DFT results

Within r2SCAN + transition-state theory with r2SCAN vibrations, the Au vacancy on Al-terminated fluorite AuAl2(111) (ideal cut, lowest-energy termination) (remark: this method missed its lab check on pure metals' adatoms; its lowest form is Al vacancy plus Al on Au's site; a lower path may exist; this ideal face wouldn't be stable in equilibrium) is found to have a log10 of the surface-defect hopping diffusivity in cm²/s at 300 °C of -13.6, a base-10 logarithm of the surface mass-transport coefficient δD in cm³ s⁻¹ at 100 °C, stoichiometric material of -41.8, a base-10 logarithm of the surface mass-transport coefficient δD in cm³ s⁻¹ at 300 °C, stoichiometric material of -29.5 and a base-10 logarithm of the surface mass-transport coefficient δD in cm³ s⁻¹ at 400 °C, stoichiometric material of -26.1.
Platinum–aluminum divacancy in PtAl (space group P2₁3) was studied in PBEsol + transition-state theory with r2SCAN vibrations (remark: the same calculation in r2SCAN missed its lab check on diffusion in compounds; a lower path may exist), where its log₁₀ of the defect's own diffusivity (cm²/s, not multiplied by defect concentration) at 300 °C equals -12.4.
Within PBEsol + transition-state theory with r2SCAN vibrations, the Si adatom on Rh/Si-terminated B20 RhSi(100) (ideal cut, lowest-energy termination) (remark: the same calculation in r2SCAN missed its lab check on pure metals' adatoms) is found to have a log₁₀ defect diffusivity (cm²/s) at 300 °C along the faster of two perpendicular in-plane axes of -5.6, a log10 δD (surface mass transport, cm³/s, 100 °C, faster of two perpendicular surface axes, stoichiometric crystal) of -31.0, a log10 δD (surface mass transport, cm³/s, 300 °C, faster of two perpendicular surface axes, stoichiometric crystal) of -23.3 and a log10 δD (surface mass transport, cm³/s, 400 °C, faster of two perpendicular surface axes, stoichiometric crystal) of -21.2.
Within PBEsol + transition-state theory with r2SCAN vibrations, an aluminum self-interstitial (Alᵢ) in Zr₄Al₃ (space group P6/mmm) (remark: the same calculation in r2SCAN missed its lab check on diffusion in compounds; a lower path may exist) is found to have a base-10 logarithm of the c-axis defect diffusivity in cm²/s at 300 °C of -10.1.
Within r2SCAN + transition-state theory with r2SCAN vibrations, gold–aluminum divacancy in AuAl (space group P2₁/m) (cell_angle_beta 92) (remark: this method missed its lab check on diffusion in compounds; a lower path may exist) is found to have a lg D of the migrating defect in the [010] direction (b axis), D in cm² s⁻¹, 300 °C of -5.8.
Within PBEsol + transition-state theory with r2SCAN vibrations, an adsorbed silicon atom on the Nb/Si-terminated (112̄0) facet of NbSi₂ in the C40 structure (bulk-terminated, minimum-surface-energy termination) (remark: the same calculation in r2SCAN missed its lab check on pure metals' adatoms; this ideal face wouldn't be stable in equilibrium) is found to have a base-10 logarithm of the defect diffusion coefficient (cm²/s) across [001] at 300 °C of -11.2.
Within r2SCAN + transition-state theory with r2SCAN vibrations, Al-Mo divacancy in Al8Mo3 (space group C2/m) (cell with β = 101°) (remark: this method missed its lab check on diffusion in compounds; a lower path may exist; uses lower magnetic states in which it wasn't relaxed) is found to have a lg D of the migrating defect in the [010] direction (b axis), D in cm² s⁻¹, 300 °C of -29.6.
Within PBEsol + transition-state theory with r2SCAN vibrations, the Si adatom on Ta₂Si(211) (CuAl₂ prototype, Si-terminated) (ideal bulk-truncated surface) (remark: the same calculation in r2SCAN missed its lab check on pure metals' adatoms; another, rearranged cut of this plane is lower; this ideal face wouldn't be stable in equilibrium) is found to have a base-10 logarithm of the defect diffusion coefficient (cm²/s) across [1̄11] at 300 °C of -17.5.
Interstitial Si in ScSi (space group Cmcm) was studied in RPBE + transition-state theory with r2SCAN vibrations (remark: the same calculation in r2SCAN missed its lab check on diffusion in compounds), where its log10(D_defect,a / cm² s⁻¹) at 300 °C equals -13.6.
Within PBEsol + transition-state theory with r2SCAN vibrations, the Al vacancy on Al-terminated D022 Al3Nb(110) (ideal cut, lowest-energy termination) (remark: the same calculation in r2SCAN missed its lab check on pure metals' adatoms) is found to have a log10 of the defect diffusivity along [1̄10] in cm²/s at 300 °C of -8.4, a log10 of the surface mass-transport diffusivity δD (cm³/s) at 100 °C along [1̄10], stoichiometric crystal of -37.0, a log10 of the surface mass-transport diffusivity δD (cm³/s) at 300 °C along [1̄10], stoichiometric crystal of -27.4 and a log10 of the surface mass-transport diffusivity δD (cm³/s) at 400 °C along [1̄10], stoichiometric crystal of -24.7.
Within RPBE + transition-state theory with r2SCAN vibrations, an Al vacancy in the (311) surface of fcc Al (ideal bulk-truncated surface) (remark: the same calculation in r2SCAN missed its lab check on pure metals' adatoms) is found to have a base-10 logarithm of the defect diffusion coefficient (cm²/s) across [01̄1] at 300 °C of -6.8, a log₁₀(δD_s,⊥ / cm³ s⁻¹) at 100 °C, perpendicular to [01̄1] of -20.9, a log₁₀(δD_s,⊥ / cm³ s⁻¹) at 300 °C, perpendicular to [01̄1] of -16.4 and a log₁₀(δD_s,⊥ / cm³ s⁻¹) at 400 °C, perpendicular to [01̄1] of -15.2.
Aluminum–iridium divacancy in Al₃Ir (space group P6₃/mmc) was studied in RPBE + transition-state theory with r2SCAN vibrations (remark: the same calculation in r2SCAN missed its lab check on diffusion in compounds; a lower path may exist; may not be converged with the cell's size; the crystal distorts easily, so it may depend on the cell), where its base-10 logarithm of the c-axis defect diffusivity in cm²/s at 300 °C equals -25.9.
Within RPBE + transition-state theory with r2SCAN vibrations, the Al vacancy on Al-terminated D023 Al3Zr(110) (ideal cut, lowest-energy termination) (remark: the same calculation in r2SCAN missed its lab check on pure metals' adatoms) is found to have a log10 of the defect diffusivity along [1̄10] in cm²/s at 300 °C of -11.5, a log10 of the surface mass-transport diffusivity δD (cm³/s) at 100 °C along [1̄10], stoichiometric crystal of -33.1, a log10 of the surface mass-transport diffusivity δD (cm³/s) at 300 °C along [1̄10], stoichiometric crystal of -24.8 and a log10 of the surface mass-transport diffusivity δD (cm³/s) at 400 °C along [1̄10], stoichiometric crystal of -22.4.
the Cu adatom on the mixed Al–Cu termination of C2/m CuAl(201̄) (ideal cut, cell with β = 125°) was studied in r2SCAN + transition-state theory with r2SCAN vibrations (remark: this method missed its lab check on pure metals' adatoms; a lower form of the defect may exist; another, rearranged cut of this plane is lower; this ideal face wouldn't be stable in equilibrium), where its log10 of the defect diffusivity along [01̄0] in cm²/s at 300 °C equals -11.4, its log10 of the surface mass-transport diffusivity δD (cm³/s) at 100 °C along [01̄0], stoichiometric crystal equals -27.1, its log10 of the surface mass-transport diffusivity δD (cm³/s) at 300 °C along [01̄0], stoichiometric crystal equals -21.1 and its log10 of the surface mass-transport diffusivity δD (cm³/s) at 400 °C along [01̄0], stoichiometric crystal equals -19.5.
Within PBEsol + transition-state theory with r2SCAN vibrations, a vacancy on the ruthenium sublattice (V_Ru) in Ru₂Si (space group Pnma) (remark: the same calculation in r2SCAN missed its lab check on diffusion in compounds) is found to have a lg D of the migrating defect in the [010] direction (b axis), D in cm² s⁻¹, 300 °C of -15.6.
Within PBEsol + transition-state theory with r2SCAN vibrations, Al_Mo-V_Mo pair in Al₅Mo (space group R3̄c) (remark: the same calculation in r2SCAN missed its lab check on diffusion in compounds) is found to have a log10 D_defect (cm²/s) at 300 °C, in-plane (⊥ c) of -34.0.